Computed values

At the PET-OMat-S (machine-learned potential) level, AlGa₃InN₅ (Imm2, orthorhombic) shows an elastic Debye temperature of 581.2 K.
According to DFT-PBEsol, β-gallium sesquioxide (+2% biaxial strain in the (001) plane) has a lowest optical phonon at the zone centre (negative if imaginary) of 105.9 cm⁻¹, a mean electronic relative permittivity of 4.249 and a long-wavelength refractive index (mean over directions) of 2.061. As measured, unstrained Ga2O3 (C2/m) has an electronic permittivity of 3.7 (from n squared) and a refractive index of 1.92 (at 589 nm).
According to DFT-PBEsol, CoSc₂ (I4/mcm, tetragonal) has a lowest optical phonon at the zone centre (negative if imaginary) of 98.32 cm⁻¹.
At the DFT-HSE06 level, Bi₂Lu₃La₃O₆ (Cm, monoclinic) shows a theoretical band gap of 0.7 eV.
At the EAM (force field) level, TiW₄Ta (Cmm2, orthorhombic) shows a bulk modulus of 233 GPa.
At the DFT (LDA) level, In₂LaCsI₆ (R3, rhombohedral) (+0.8% biaxial strain in the (0001) plane) shows a volume of 46 Å³/atom.
According to DFT-r2SCAN, RbKCl₂F₂ (Cmcm, orthorhombic) has a mean electron mass of 1.72 m_e.
At the DFT-r2SCAN level, GaCdIr₂ (Cmmm, orthorhombic) shows a volume of 15 Å³/atom.
At the OFR2 level, TaSi4C5 (P3m1) shows a theoretical band gap of 0.0 eV.
At the DFT (LDA) level, Cu2ZnSiSSe3 (Cm) (+1.6% biaxial strain in the (001) plane) shows a volume of 20 Å³/atom.
According to DFT (LDA), PtMgP (P6̄m2, hexagonal) (on the lattice of MgNiP) has a density of states within about 0.2 eV of the Fermi level of 0.282 states/eV per atom and a mean Fermi velocity of 9.885 10⁵ m/s.
According to DFT-PBEsol, Ge₃Si₆C (Cm, monoclinic) has a shear modulus (Hill average) of 64.55 GPa, a Young's modulus (Hill average) of 158.1 GPa, a Poisson's ratio (Hill average) of 0.224, a Vickers hardness (empirical estimate) of 9.746 GPa, a longitudinal speed of sound in a polycrystal of 7.162 km/s and a transverse speed of sound in a polycrystal of 4.269 km/s.
According to OFR2, HgAgCuSiTe₄ (I4̄, tetragonal) (remark: doubtful: the gap is so narrow that the bands may be crossed or inverted) has a theoretical band gap of 0.1 eV.
At the vdW-DF-cx level, Ti3WAu2 (P4/mmm) (remark: doubtful: it includes the strain energy of another functional's geometry) shows an energy of formation of -0.3 eV/atom.
At the evGW0@r2SCAN level, LiNaTeO₄ (I4̄, tetragonal) (+2.4% uniaxial strain along [110]) shows a theoretical smallest direct gap of 7.040 eV.
According to DFT-PBEsol, AgSnBi (F-43m) has a bulk modulus of 65 GPa.
At the WC level, In3Al3As4Sb2 (Cm) (remark: doubtful: it includes the strain energy of another functional's geometry) shows an energy of formation of -0.2 eV/atom.
According to DD-r2SCANH, AgRbC₂ (P4/mmm, tetragonal) has a theoretical band gap of 4.8 eV.
According to DFT-PBEsol, Zn₂Li₂AsP (Cm, monoclinic) (-1.2% uniaxial strain along [100]) has an energy relative to the unstrained cell of 0.762 meV/atom and a uniaxial stress, positive in tension of -1.320 GPa.
According to DFT-PBEsol, AlInS₂ (C2/c, monoclinic) (remark: doubtful) has a mean electronic relative permittivity of 9.734 and a long-wavelength refractive index (mean over directions) of 3.120.
At the PET-OMat-S (machine-learned potential) level, Ga₂Mg₆Sr (P4/mmm, tetragonal) shows a shear modulus (Hill average) of 21.06 GPa, a Young's modulus (Hill average) of 53.16 GPa, an elastic constant C11 of 63.42 GPa, an elastic constant C12 of 20.98 GPa, an elastic constant C13 of 29.58 GPa and an elastic constant C33 of 48.90 GPa.
At the PET-MAD-S 1.6+D3(BJ) (machine-learned potential) level, TaAg₃SSe₃ (R3m, rhombohedral) shows a lowest optical phonon at the zone centre (negative if imaginary) of 12.13 cm⁻¹.
At the mBEEF level, Mo₃AsP₂ (P6̄m2, hexagonal) shows a density of states within about 0.2 eV of the Fermi level of 0.383 states/eV per atom.
At the DFT-r2SCAN level, In₂ZnMg₃ (P4/mmm, tetragonal) shows a theoretical band gap of 0.0 eV.
At the N12-SX level, Al₆GaP₄As₃ (R3m, rhombohedral) shows a theoretical band gap of 2.2 eV.
According to EV93, FeLaBa₂O₆ (Fm3̄m, cubic) (remark: not the ground state) has a largest spin moment on one atom of 2.476 μB.
At the DFT-PBEsol level, AlB₂P₃ (P3m1, trigonal) (+1.5% uniaxial strain along [0001]) shows an energy relative to the unstrained cell of 2.424 meV/atom and a uniaxial stress, positive in tension of 3.462 GPa.
At the DFT-PBEsol level, CuAuZnGeS4 (I-4) shows an energy of formation of -0.4 eV/atom.
According to DFT-r2SCAN, LiVSe3 (Cm) (remark: doubtful) has a static permittivity of 10.
At the DFT (LDA) level, PdFe₂Nb₂Ti (I4mm, tetragonal) (remark: doubtful: it includes the strain energy of another functional's geometry) shows an energy of mixing from Ti3Fe2Pd and Nb3Fe2Pd in the P4/mmm structure of -40.80 meV/atom.
According to DFT-PBEsol, ZnBaTe₂O₇ (Ama2, orthorhombic) (at 7.5 GPa) (remark: without LO-TO splitting) has a top optical phonon of 793 cm-1.
According to HISS, ZnCoZr (Cmcm, orthorhombic) (-0.8% uniaxial strain along [001]) has a volume of 15 Å³/atom.